DFT results

| compound | space group | case | theory | remark | result |
|---|---|---|---|---|---|
| PtPd<sub>5</sub>ScMg | I2<sub>1</sub>2<sub>1</sub>2<sub>1</sub>, No. 24 | - | HSEsol | - | mean density of states in a window of roughly ±0.4 eV centred on E<sub>F</sub> 0.630 states/eV per atom; enthalpy of mixing ΔH<sub>mix</sub> from the P4/mmm end members MgScPd<sub>6</sub> and MgScPt<sub>6</sub> 5.963 meV/atom |
| (10-10) GaIn<sub>2</sub>La<sub>3</sub> surface | P-3m1, No. 164 | 14.1 Å thin film | DFT-PBEsol | - | mean density of states in a window of roughly ±0.2 eV centred on E<sub>F</sub> 0.737 states/eV per atom |
| (010) Ni<sub>3</sub>PtSi<sub>4</sub> surface | P2<sub>1</sub>/m, No. 11 | 6.8 Å thin film | DFT-HSE06 | doubtful: it includes the strain energy of another functional's geometry | surface energy 1.7 J/m2 |
| Sn2S3 | - | P substituting for S (2-fold site) in a sheet, 1 in 18 | DFT-r2SCAN | - | a-axis length 3.714 angstrom; unit cell dimension b 10.66 angstrom; z<sub>max</sub> − z<sub>min</sub> of the atomic positions 3.796 angstrom; mean dopant-site bond length (CN = 2) 2.633 angstrom; relative variation of the area per atom 0.055 % |
| InTlNi<sub>6</sub>Y<sub>4</sub>Ge<sub>8</sub> | I-42m, No. 121 | - | DFT (LDA) | - | mean density of states in a window of roughly ±0.4 eV centred on E<sub>F</sub> 0.390 states/eV per atom |
| (0001) RbFr<sub>2</sub>Sb surface | P6<sub>3</sub>/mmc, No. 194 | 6.0 Å thin film | mBEEF | - | calculated lowest direct bandgap 0.608 eV |
| MgScSe2 | R3m | Cl substituting for Se (site 1 of 2), 1 in 14 | BEEF-vdW | - | mean density of states in a window of roughly ±0.4 eV centred on E<sub>F</sub> 0.524 states/eV per atom |
| Sn<sub>3</sub>Pd<sub>7</sub>Mn<sub>2</sub> | I4/mmm, No. 139 | neutral Pd vacancy defect (VPd) (next to 8 Pd and 6 Sn), supercell size: 24 atoms, reference: pure elements | DFT-r2SCAN | - | formation energy E<sub>f</sub> 1.0 eV |
| (110) alpha-Li<sub>2</sub>O surface | - | 11.3 Å thin film | DFT-PBEsol | - | surface energy 1.0 J/m2 |
| Ru4Pt3 | I4/mmm | - | DFT-HSE06 | - | calculated band gap E<sub>g</sub> 0.0 eV |
| OsRu<sub>3</sub>Te<sub>4</sub>Se<sub>4</sub> | C2/m, No. 12 | - | PET-MAD-S 1.6 (machine-learned potential) | - | cell volume per atom 21 Å^3/atom |
| MgAgZn2 | I-4m2 | - | PET-OMat-S (machine-learned potential) | - | lowest zone-centre optic mode frequency (negative when imaginary) 100.5 cm^-1 |